## Si-I, C_i, net spin 1 μB at charge +1 and 0 μB at charge 0
r2SCAN meta-GGA results
remark: such values missed their lab check
relaxation energy (charge +1, from the geometry of charge 0): 0.08 eV
Huang Rhys factor (charge +1, from the geometry of charge 0): 2.6
effective phonon energy (charge +1, along the +1/0 configuration coordinate): 32 meV
relaxation energy (charge 0, from the geometry of charge +1): 0.09 eV
Huang Rhys factor (charge 0, from the geometry of charge +1): 2.6
effective phonon energy (charge 0, along the +1/0 configuration coordinate): 34 meV

## gaseous PFCl, name: chlorofluorophosphorus
G0W0@ωB97X-D3(BJ)//ωB97X-D3(BJ) results
remark: not checked against measurements
binding energy of occupied level 7 (counted from the highest, with levels of like energy grouped): 16.4 eV
binding energy of occupied level 8 (counted from the highest, with levels of like energy grouped): 16.5 eV
binding energy of occupied level 9 (counted from the highest, with levels of like energy grouped): 16.9 eV
binding energy of occupied level 10 (counted from the highest, with levels of like energy grouped): 17.1 eV
binding energy of occupied level 11 (counted from the highest, with levels of like energy grouped): 17.2 eV
binding energy of occupied level 12 (counted from the highest, with levels of like energy grouped): 20.4 eV

## gaseous YCl3(SMe2), name: trichloro(dimethyl sulfide)yttrium
binary-encounter-Bethe (BEB) theory on G0W0 levels//ωB97X-D3(BJ) results
remark: not checked against measurements
total electron-impact ionization cross section at 100 eV: 23.4 Å²
total electron-impact ionization cross section at 200 eV: 18.0 Å²
total electron-impact ionization cross section at 500 eV: 10.3 Å²
total electron-impact ionization cross section at 1000 eV: 6.16 Å²

## the gas-phase ligand exchange Ru(acac)2(CO)2 + AlH3 → RuH(acac)(CO)2 + AlH2(acac), acac: acetylacetonate
PBE0-D3(BJ)//ωB97X-D3(BJ) (ωB97X-V for some structures) results
remark: not checked against measurements; one step's saddle wasn't found in DFT
transition-state enthalpy at 298 K (relative to the separated reactants, singlet path, step 1 of 2): -46.0 kJ/mol

## amorphous ternary oxide containing indium and gallium in a mole ratio of 1 to 5, O atom (neighbours Ga at 1.81 Å (which has 4 O), Ga at 1.96 Å (5 O), Ga at 1.98 Å (5 O)), defect-free, quenched sample 2, 1 eV broadening, energy scale calibrated to ZnO's measured peak
r2SCAN with half a core hole results
remark: such values missed their lab check; a learned potential made the glass
onset of the O K-edge absorption (where the cross-section reaches 0.25 Mb): 532.02 eV
centroid of the O K-edge absorption (over 528 to 548 eV): 539.49 eV
peak energy of the O K-edge absorption (1st of 2 peaks): 533.8 eV
peak energy of the O K-edge absorption (2nd of 2 peaks): 541.1 eV

## alpha-quartz SiO2 [P3221], Al_Si–Sn_Si pair, net spin 2 μB at charge +1 and 1 μB at charge 0, in a metastable form at charge 0
DD-r2SCAN results
mass-weighted displacement ΔQ between the charge states (+1/0): 3.42 amu^½ Å
largest displacement of an atom between the charge states (+1/0): 0.22 Å

## amorphous ternary oxide containing indium and gallium in a mole ratio of 2 to 1, In atom (bonded to 7 O at 2.17 to 2.39 Å), defect-free, quenched sample 5
r2SCAN with semicore states results
remark: such values missed their lab check, which had only other elements; a learned potential made the glass
quadrupole coupling C_Q of ¹¹⁵In: 146 MHz

## amorphous ternary oxide containing indium and zinc in a mole ratio of 2 to 1, O atom (bonded to 3 In at 2.05 to 2.08 Å), defect-free, quenched sample 8
LAK on r2SCAN geometries results
remark: such values missed their lab check; a learned potential made the glass
quadrupole coupling C_Q of ¹⁷O: 5.41 MHz

## amorphous In-Ga-Zn oxide (In:Ga:Zn = 3:1:2), O atom (neighbours Ga at 1.98 Å (which has 4 O), Zn at 2.11 Å (4 O), In at 2.12 Å (5 O), Ga at 2.22 Å (5 O); 2.39 Å from the defect) at an O vacancy (charge 0; the missing O was bonded to 3 In and 1 Ga; nearest metals In at 1.5 Å, Ga at 1.8 Å, In at 2.3 Å, In at 2.4 Å and Zn at 3.0 Å)
r2SCAN with half a core hole results
remark: such values missed their lab check; a learned potential made the glass; it may ionize in a larger cell
shift of the onset of the O K-edge absorption (relative to the same atom without the defect): -1.00 eV
shift of the centroid of the O K-edge absorption (relative to the same atom without the defect): -0.43 eV

## h-BN [P63/mmc], C_B–Si_B pair, at the measured lattice, charge +1, spin 1/2, about C1 symmetry, nucleus: N with 3 B at 1.45 Å, 3.0 Å from the atom with the most spin
HSE06 hybrid DFT results
isotropic ¹⁴N hyperfine coupling a: 16.1 MHz
axial ¹⁴N hyperfine coupling b (A∥ = a + 2b): 4.32 MHz
quadrupole coupling eQVzz/h of ¹⁴N: -0.05 MHz
net spin on the atom (in its Voronoi cell): 0.092 electrons
net s spin on the atom (in its PAW sphere): 0.006 electrons
net p spin on the atom (in its PAW sphere): 0.051 electrons

## InMe3 adsorbed on GaN(10-10), with one F on each top Ga and one H on each top N, coverage 1.01 per nm², intact
r2SCAN+rVV10 results
remark: not checked against measurements; at best metastable, as a reacted form is lower in r2SCAN+rVV10
adsorption energy (negative if bound): -0.93 eV

## (Ca, Hf) co-substituted perovskite BaTiO3 (4 Ca on Ba sites and 4 Hf on Ti sites per 8 formula units), one quasi-random cell, stress-free, space group P1, pseudocubic axes a ≤ b ≤ c
DFT-LDA results
remark: not checked against measurements
lattice constant a: 3.932 Å
lattice constant b: 3.959 Å
lattice constant c: 4.010 Å
volume per formula unit: 62.42 Å³

## bare Ir(111) surface, ordered monolayer of the phosphonic acid C11H25O4P (R-PO(OH)2 → RPO3H* + ½ H2, R = 11-hydroxyundecyl)
rev-vdW-DF2 results
remark: this kind of calculation missed its lab check
packing density with the lowest energy per molecule (out of 3.93, 4.49 and 5.24): 3.93 molecules/nm²

## MoF6(ads) → MoF5(ads) + F(ads) on MoSi2(112) (tetragonal, Si termination, I precoverage 4.8 nm⁻²), 1.24 nm² cell
harmonic transition-state theory on r2SCAN+rVV10//rev-vdW-DF2 results
remark: the same calculation in rev-vdW-DF2 missed its lab check on clean surfaces' barriers; the surface itself rearranges; the layer rearranges into a higher form than its reference, and a lower one may exist; a ligand has nearly left the adsorbed molecule; may be too fast, as any rise to the separated fragments isn't counted
log10 of the forward rate constant in s⁻¹ (200 °C): 9.8
log10 of the forward rate constant in s⁻¹ (300 °C): 10.3
log10 of the forward rate constant in s⁻¹ (400 °C): 10.7

## a-In2O3, In atom (neighbours O at 2.00, 2.05, 2.07 and 2.19 Å; nearest metal In at 3.13 Å; 2.56 Å from the defect) at an O vacancy (charge +2; the missing O was bonded to 4 In; nearest metals In at 2.2 Å, In at 2.6 Å, In at 2.7 Å, In at 2.8 Å and In at 3.6 Å)
HSE06 ΔSCF on r2SCAN geometries results
remark: not checked against measurements; a learned potential made the glass; includes a lasting rearrangement of the glass; without the cell's charged background, about 0.2 eV higher per unit of positive charge
core-level In 3d binding-energy shift (relative to its element's mean in the defect-free film): 0.37 eV

## amorphous ternary oxide containing indium and gallium in a mole ratio of 3 to 1, O atom (bonded to 2 In and 1 Ga; 2.61 Å from the defect) at an O vacancy (charge +2; the missing O was bonded to 2 In and 2 Ga; nearest metals Ga at 2.3 Å, In at 2.3 Å, Ga at 2.4 Å, In at 2.6 Å and Ga at 3.4 Å)
r2SCAN meta-GGA results
remark: not checked against measurements; a learned potential made the glass; includes a lasting rearrangement of the glass; without the cell's charged background, about 0.2 eV higher per unit of positive charge; with the core hole its sign may differ
initial-state O 1s binding-energy shift (relative to its element's mean in the defect-free film): 0.34 eV
initial-state O 1s binding-energy shift (relative to the same atom without the defect): 0.43 eV

## Al2O3/Al0.25Ga0.75N(0001) interface, added O atom (bonded to 3 Ga at 1.91 to 1.93 Å; 1.2 Å into the Al0.25Ga0.75N from the interface at the N face (000-1) of Al0.25Ga0.75N) at an N dangling bond (backed by three Ga) with O in place of the N (charge 0; 1.2 Å into the Al0.25Ga0.75N from the interface at the N face (000-1) of Al0.25Ga0.75N) in a stack
PBEsol ΔSCF on HSE06 geometries results
remark: atoms' shifts narrowly missed their lab check; one small model of the interface; the glass has partly ordered; includes this model's interface dipole
core-level O 1s binding-energy shift (relative to the mean line inside the amorphous Al2O3 without the defect): -0.05 eV
initial-state part of the O 1s shift (relative to the mean line inside the amorphous Al2O3 without the defect): 0.96 eV
final-state (screening) part of the O 1s shift (relative to the mean line inside the amorphous Al2O3 without the defect): -1.01 eV

## zinc blende GaN with Sr on 12.5% of the cation sites and Hf on 12.5% of the cation sites, stress-free, one quasi-random Ga36Sr6Hf6N48 cell
r2SCAN meta-GGA results
remark: not checked against measurements
lattice constant a: 4.682 Å

## monoclinic HfO2 [P21/c], Al_Hf–Al_Hf pair, net spin 1 μB at charge +1 and 0 μB at charge 0
HSE06 hybrid DFT results
remark: the same atoms are lower as another defect; the host also self-traps holes; such energies were too low in their lab check
vertical photoionization energy (hole release from charge +1): 2.40 eV

## monoclinic ZrO2 [P21/c], Sc on Zr's site next to Ta on Zr's site, charge +1, spin 1/2, about C1 symmetry, nucleus: O with 3 Zr at 2.05 to 2.20 Å, 2.71 Å from the atom with the most spin
HSE06 hybrid DFT results
net p spin on the atom (in its PAW sphere): 0.048 electrons

## N impurity at the bcc-W Σ13(510)[001] STGB, one solute atom per 0.77 nm²
r2SCAN meta-GGA results
remark: not checked against measurements
free-surface segregation energy from an interstitial site in bulk W (negative if bound) (solute at its most stable site on either fracture surface): -4.00 eV

## zinc-blende ZnS, I_S, in the growth that favours it most, with chemical potentials relative to the elements of -1.06 eV for I and -1.97 eV for S
r2SCAN with HSE06 band edges + a hydrogenic model with r2SCAN's band mass results
remark: not converged with the cell's size; not checked against measurements
formation energy with Fermi level at valence band top (charge 0): 2.22 eV

## amorphous In-Ga-Zn-O (In:Ga:Zn = 1:3:2), O vacancy (charge +1; the missing O was bonded to 3 Ga; nearest metals Ga at 2.1 Å, Ga at 2.5 Å, Ga at 2.6 Å, Zn at 2.7 Å and Ga at 3.5 Å)
r2SCAN meta-GGA results
remark: not checked against measurements; a learned potential made the glass; this form is never the stable one in HSE06
standard deviation of the whole ESR pattern from In, Ga and H hyperfine splittings: 80.7 mT
standard deviation of the whole ESR pattern from In, Ga and H hyperfine splittings (without the nucleus that adds most): 20.3 mT
participation ratio of the spin (as a share of a cell of about 170 atoms): 0.044

## Ru2Al3 [I4/mmm], Mg migration by the vacancy mechanism, on Ru's site, paired with a vacancy of Ru, rich limits set by the pure elements or spontaneous vacancies, ignoring other compounds
r2SCAN meta-GGA results
remark: this method missed its lab check; an upper bound; diffusion in real samples may be far faster
activation energy of diffusion with equilibrium vacancies (Ru-rich): 5.48 eV
activation energy of diffusion with equilibrium vacancies (Al-rich): 3.56 eV